Crystal, Symmetry, Case, Method, Third- to second-order force ratio F3/F2 in percent at classical thermal displacements, Four-phonon scattering as a percentage of all scattering of heat-carrying phonons, Percentage contribution of tunneling to thermal conductivity
tetragonal selenious anhydride, P4_2/mbc, at 300 K, r²SCAN+rVV10, 15, 18, 13
CdZn4Se4S, Imm2, at 300 K, DFT-r2SCAN, 22, 16, 2
Ba2Ta2TeO10, Pbca, at 300 K, DFT-r2SCAN, 13, 5, 14
orthorhombic lanthanum ytterbium oxide, Pnma, at 300 K, DFT-r2SCAN, 15, 18, 15
rhombohedral HfZrRh2Sb2, R3m, at 300 K, DFT-r2SCAN, 13, 4, 0.00
BiSiSe3, R-3, at 300 K, r²SCAN+rVV10, 17, 7, 5
orthorhombic ZnBeTe2, Pmc2_1, at 300 K, r²SCAN+rVV10, 19, 10, 0.00
cubic CaGd2O4, Fd-3m, at 600 K, DFT-r2SCAN, 23, 9, 8